DFT results

hexagonal Hf3Nb2Ga3 [P63/mcm, No. 193] | r²SCAN | calculated density: 10.52 g/cm^3 | signed distance to the hull of all other phases (positive above): -59 meV atom⁻¹ | energy of cohesion: 5.59 eV/atom | DOS at the Fermi level: 0.36 per eV per atom
tetragonal Ba3Cu2O6 [I4/mmm, No. 139] | r²SCAN | calculated density: 6.29 g/cm^3 | signed distance to the hull of all other phases (positive above): 89 meV atom⁻¹ | energy of cohesion: 4.70 eV/atom | DOS at the Fermi level: 0.17 per eV per atom